Computed values

Q: What does PBE0-D3(BJ)//ωB97X-D3(BJ) give for electron-impact dissociative attachment of HfOI gas forming HfO and I⁻ (remark: not checked against measurements)?
A: The thermochemical threshold E_th(0 K) is 0.02 eV.

Task: estimate the ωB97M-V//ωB97X-D3(BJ) result for CoHCl⁻ formation by electron attachment to gas-phase CoH2Cl with loss of a neutral hydrogen atom (remark: not checked against measurements; unsure, as CCSD(T) disagrees; a ground state's spin is unsure; a species has a lower, rearranged form).
Answer: thermochemical threshold E_th(0 K) -1.40 eV

Task: estimate the ωB97M-V/SMD//B3LYP-D4 result for H3O⁺-mediated Si–N hydrolysis in the SiN_x cluster model Si(NH2)3-NHSiH3 in aqueous acid (explicit solvation by 3 further H2O, 1 mol dm⁻³ etchant, by an associative mechanism) (remark: this method missed its lab check).
Answer: electronic energy ΔE of the prereaction complex referenced to the free reactants -88.4 kJ mol⁻¹, electronic energy ΔE of the first TS (formation of the silicon-oxygen bond) with the isolated reactants as zero -77.2 kJ mol⁻¹, electronic energy of formation of the first intermediate (adduct) from the isolated reactants -99.2 kJ mol⁻¹, relative electronic energy of TS2 (3 H transfers, separated reactants as zero) -84.3 kJ mol⁻¹, E_el(INT2, adduct) − E_el(separated reactants) -162.8 kJ mol⁻¹ and ΔE_el(TS3, Si–O formation) vs. separated reactants -108.7 kJ mol⁻¹

Task: estimate the HSE06-D3(BJ)//r2SCAN+rVV10 result for the etch step (*Si)2(*SiH)SiH + H(g) → (*Si)2SiH2 + *SiH• (H• breaking the Si-Si dimer bond) on Si(100)-(2×1), with one H on each dimer atom (1.18 nm² cell) (remark: not checked against measurements).
Answer: ΔE_rxn (separated reactants → product) -1.24 eV